DFT results

compound; symmetry; case; method; remark; result
CdSe; P6_3mc; WZ, [0001] tension, other σ_ij = 0; r²SCAN; -; "transverse strain (along [2-1-10], at 15% tensile strain) -3.4 %; transverse strain (along [2-1-10], at 16.5% tensile strain) -3.3 %; transverse strain (along [2-1-10], at 17.5% tensile strain) -3.3 %; transverse strain (along [2-1-10], at 18.1% tensile strain) -3.1 %; transverse strain (along [2-1-10], at 18.8% tensile strain) -3.0 %; transverse strain (along [2-1-10], at 20% tensile strain) -2.6 %"
ZnEt2 adsorbed on fluorinated anatase TiO2(001), with 4.7 terminal F per nm²; -; coverage 0.78 per nm², intact; r2SCAN+rVV10; the real surface's reconstruction is left out; "deformation energy of the surface 1.05 eV; deformation energy of the adsorbate 0.69 eV; interaction energy of the deformed adsorbate and surface -2.60 eV; nonlocal dispersion term of the adsorption energy -0.55 eV"
4H-SiC; P6_3mc; Ti_Si-C_i complex, 4H polytype, charge -1, Cs symmetry, local vibrational mode: the 3rd highest of 3, mostly of atoms other than the defect's C, in a phonon gap; PBEsol at r2SCAN's lattice; its lab check passed, but had no case like this; harmonic wavenumber 659 cm-1
otherwise bare Ge(001)-(2×1); -; "reaction CH3* → CH2* + H* (decomposition of an adsorbed fragment; the group's H moves to a surface Ge atom that is bonded to its site, and its C atom bonds to a surface Ge atom that is bonded to its site) at neighbouring atoms of two dimers in one row (Ge-CH3 and Ge-H), 2.56 nm² surface cell"; transition-state theory on rev-vdW-DF2//r2SCAN+rVV10; r2SCAN+rVV10 missed its lab check on barriers; "log10 of the rate constant of crossing the barrier in s⁻¹ (300 °C) -2.4; log10 of the rate constant of crossing the barrier in s⁻¹ (400 °C) -0.1; log10 of the rate constant of crossing the barrier in s⁻¹ (500 °C) 1.5"
Ru(EtCp)(dmpd) adsorbed on Ru(10-15) precovered with 5.9 NH per nm²; -; 1.69 nm² cell, dmpd: 2,4-dimethylpentadienyl; r2SCAN+rVV10//rev-vdW-DF2; "the search may have missed a lower arrangement of the layer; a rough estimate, and no saddle; the path's top lies elsewhere"; energy to press the molecule through the layer, relative to the gas 0.24 eV
Pd at a Σ = 19 (116)[1-10] symmetric tilt GB in body-centred cubic Mo; -; solute concentration at the boundary of 1 atom/0.61 nm²; r²SCAN; only its sign was checked against measurements; "Rice-Wang change in the work of separation per solute atom (negative if embrittling) (solute left where the cleavage finds it) -0.62 eV; change in the work of separation per area (solute left where the cleavage finds it) -0.16 J/m²"
amorphous indium gallium zinc oxide with an atomic ratio of In:Ga:Zn = 3:2:1; -; "O atom (bonded to 2 In and 2 Ga; 3.59 Å from the defect) at an O vacancy (charge 0; the missing O was bonded to 1 In and 2 Ga; nearest metals In at 1.7 Å, Ga at 1.8 Å, Ga at 2.6 Å, Ga at 3.1 Å and In at 3.8 Å)"; r²SCAN; "not checked against measurements; a learned potential made the glass; with the core hole its sign may differ"; "initial-state O 1s binding-energy shift (relative to its element's mean in the defect-free film) 0.45 eV; initial-state O 1s binding-energy shift (relative to the same atom without the defect) -0.02 eV"
amorphous SiO2 surface with 1.4 free OH/nm²; -; "etch step (*O)SiF3 + H2O(g) → *OH + SiF3(OH)(g) (H2O breaking the last Si-O back bond; once the site has reacted with 2 HF), Si center with bond distances of 1.56, 1.57 and 1.58 Å to F and 1.59 Å to O before reaction, 1.59 Å bond cleaved, 1.45 nm² simulation cell"; transition-state theory on HSE06-D3(BJ)//r2SCAN+rVV10 with a ωB97M-V cluster correction; "r2SCAN+rVV10 missed its lab check on barriers; a higher saddle may lie on the way; one patch of a glass that a learned potential made; one site of one small amorphous model; the surface is metastable, as it has a lower form"; "log10 of the rate of crossing the barrier in s⁻¹ (from the gas at 1 Torr, per free site, 25 °C) -7.4; log10 of the rate of crossing the barrier in s⁻¹ (from the gas at 1 Torr, per free site, 250 °C) -3.6; log10 of the rate of crossing the barrier in s⁻¹ (from the gas at 1 Torr, per free site, 600 °C) -1.5; log10 of the rate constant of crossing the barrier in s⁻¹ (from the adsorbed state, 25 °C) -4.2; log10 of the rate constant of crossing the barrier in s⁻¹ (from the adsorbed state, 250 °C) 3.1; log10 of the rate constant of crossing the barrier in s⁻¹ (from the adsorbed state, 600 °C) 7.0"
amorphous In2O3; -; "O atom (bonded to 3 In; 3.49 Å from the defect) at interstitial H (charge -1; as H on metal; nearest metals In at 1.9 Å, In at 2.8 Å, In at 2.8 Å, In at 3.1 Å and In at 3.5 Å)"; r²SCAN; "such values missed their lab check; a learned potential made the glass; usually not the lowest form at this charge"; "quadrupole coupling C_Q of ¹⁷O 5.47 MHz; field-gradient asymmetry η 0.30"
alpha-Al2O3; R-3c; F on O's site next to Zn on Al's site, charge +1, spin 1/2, about C1 symmetry, nucleus: O with 3 Al at 1.88 to 1.89 Å and 1 Zn at 2.17 Å, 2.57 Å from the atom with the most spin; HSE06; -; "isotropic ¹⁷O hyperfine coupling a -10.3 MHz; axial ¹⁷O hyperfine coupling b (A∥ = a + 2b) -9.08 MHz; quadrupole coupling eQVzz/h of ¹⁷O 2.92 MHz; field-gradient asymmetry η 0.16; net spin on the atom (in its Voronoi cell) 0.051 electrons; net s spin on the atom (in its PAW sphere) 0.002 electrons"
added W atom in a-SiCN:H (H content 39 at.%); -; net charge +1, Fermi energy at midgap, cell average over ground-state sites; r²SCAN; "not checked against measurements; the glass is a bond-switching model"; "solution energy (against bulk W) 4.54 eV; solution energy (against a free W atom) -3.38 eV"
Re_i in amorphous Ni55W45; -; optimized from starting points in the largest free-volume pockets, avg. over sites; r²SCAN; a learned potential made the glass; "Bader charge of Re (at the easiest hop's saddle) -0.30 e; Bader volume of Re (at the easiest hop's saddle) 16.3 Å³; magnetic moment of Re (at the easiest hop's saddle) 0 μB; distance from Re to its nearest atom (at the easiest hop's saddle) 2.35 Å"
subsurface N interstitial in Pt(111); -; most favorable subsurface site in the 2.15–4.3 Å depth range for the most weakly adsorbed atom at a coverage of 10.6 N atoms per nm² (5 per supercell), the rest left on the surface; r2SCAN+rVV10 on rescaled rev-vdW-DF2 geometries; "the same calculation in rev-vdW-DF2 missed its lab check on pure metals; reference state: metastable, as a structure with two adatoms bonded lies lower"; energy relative to N on the surface -0.59 eV
rutile GeO2; P42/mnm; Ga on Ge's site next to N on O's site, charge +4, C1 symmetry, local vibrational mode: the 2nd highest of 2 found about its light atoms, mainly a stretch of O-N; r²SCAN; its lab check passed, but had no case like this; "harmonic wavenumber 1169 cm-1; harmonic wavenumber (¹⁵N in place of ¹⁴N at the defect's N) 1144 cm-1; harmonic wavenumber (¹⁸O in place of ¹⁶O at an O 1.28 Å from the defect's N) 1150 cm-1"
clean Ta(110); -; "surface Ta atom (bonded to H and 10 Ta, and to C and N of the adsorbate; 0.1 Å above the adsorbate-free surface's top heavy atom) beside reacted SiMe2(NMe2)2 (split into C4H12NSi (on Ta), C2H5N (on Ta) and H (on Ta)), areal coverage of 0.81 per square nanometer"; r2SCAN+rVV10; other products may be lower; "bond length Ta-H 2.17 Å; shortest bond length Ta-Ta 2.80 Å; longest bond length Ta-Ta 3.43 Å; bond length Ta-C (to the adsorbate) 2.21 Å; bond length Ta-N (to the adsorbate) 2.57 Å"
hydroxylated w-ZnO(0001) with a bridging OH coverage of 5.6 nm⁻²; -; "surface O atom (bonded to 2 Zn, and to Sn of the adsorbate; 0.2 Å above the adsorbate-free surface's top heavy atom) beside the adsorbed product of the step O-H* + Sn(OMe)4 → O-Sn(OMe)3* + MeOH, areal coverage of 0.92 per square nanometer"; PBEsol ΔSCF on r2SCAN+rVV10 geometries; "its lab check passed, but had no case like this; the slab has an unscreened polarization field; the slab's own field lowers the top's lines by roughly 0.2 eV against the substrate's; the product may have lower forms"; "core-level O 1s binding energy (from the vacuum level of the adsorbate-free surface, calibrated to one measured line) 532.91 eV; core-level O 1s binding-energy shift (relative to the substrate's own line) -0.61 eV"
O vacancy with 2 added H atoms near the amorphous Al2O3/amorphous SiO2 interface; -; 1.2 Å into the a-Al2O3 from interface 1; HSE06; "one site in one model; includes a wider rearrangement of the stack; an unsure charge correction; a lower structure may be missing; not checked against measurements"; passivation reaction energy (negative if exothermic) exchanging atoms with H2 molecules (Fermi level at mid-gap of amorphous Al2O3) 0.36 eV
reaction OH* → H* + O* on Al/Cu-terminated η2-CuAl(001) (axes b < c < a); -; -; RPBE//rev-vdW-DF2; -; activation barrier from the adsorbed reactant 1.04 eV
the aqueous oxidation of the Si-Si bond of SiHF-Si on an edge of a ten-atom cage cut from silicon and capped with H, as on a (100) face (a cluster model of silicon) by ClO⁻; -; 3 further explicit waters, etchant at 1 mol/L, multistep oxidation; r2SCAN-D4/SMD//B3LYP-D4; "this method missed its lab check; only the oxidant's O transfer was searched, and its Cl transfer may be much faster"; "Gibbs energy barrier at 25 °C (largest rise from the reactants or any minimum reached first) 39.9 kJ/mol; log10 of the Eyring rate per bond in s⁻¹ (25 °C, 1 mol/L of etchant) 5.8"
dissociation of SiBr2I2* into SiBr2I* and I* on the Si-terminated TiSi(210) surface (lattice parameters b < c < a); -; -; optB88-vdW//rev-vdW-DF2; "the same calculation in rev-vdW-DF2 missed its lab check; an adsorbate has partly split; it probably has a faster way to split; no saddle, as the path falls straight to the products; further bonds break past the saddle"; energy of the proposed path's top above the adsorbed reactant 0.01 eV
HfAl2O5 (amorphous); -; reaction Hf-O + H2 → Hf-H + H-O of one molecule with one Hf-O bond, reacting bond 2.07 Å, picked for a low product, attacked Hf CN(O) = 7, leaving O CN = 2 Al + 1 Hf, angles to the bond 103°/104°; r2SCAN on r2SCAN+rVV10 geometries; "not checked against measurements; a learned potential made the glass; the search is unsure in glasses with a metal"; energy of the molecule beside the bond before it reacts (relative to the free gas and the empty glass) 0.66 eV
clean Co(0001); -; "C atom (bonded to H and 2 C, and to Co of the surface; one of 4 alike) of intact adsorbed CoCp2, areal coverage of 1.19 per square nanometer"; r2SCAN ΔSCF on r2SCAN+rVV10 geometries; "its lab check passed, but had no case like this; partly dissociated, with a bond stretched by over 18%; at best metastable, as a reacted form is lower"; core-level C 1s binding energy (from the Fermi level, calibrated to one measured line) 283.83 eV
aluminum substituted for silicon at the (114)[1-10] symmetrical tilt grain boundary in C11b-structured WSi2; -; solute concentration at the boundary of 1 atom/0.82 nm²; PBEsol; not checked against measurements; segregation energy from a substitutional site in bulk WSi2 (negative if bound) (most stable site) 0.06 eV
amorphous In-Ga-O with In:Ga = 1:5; -; O atom (neighbours Ga at 1.89 Å (which has 4 O), Ga at 1.89 Å (4 O), Ga at 1.91 Å (5 O)), pristine structure from quench run 1, 1 eV line broadening, absolute energy scale set by the measured peak of ZnO; LAK with a full core hole on r2SCAN geometries; "such values missed their lab check; a learned potential made the glass"; "onset of the O K-edge absorption (where the cross-section reaches 0.25 Mb) 532.97 eV; centroid of the O K-edge absorption (over 528 to 548 eV) 538.86 eV; peak energy of the O K-edge absorption (1st of 4 peaks) 534.4 eV; peak energy of the O K-edge absorption (2nd of 4 peaks) 536.5 eV; peak energy of the O K-edge absorption (3rd of 4 peaks) 538.8 eV; peak energy of the O K-edge absorption (4th of 4 peaks) 544.9 eV"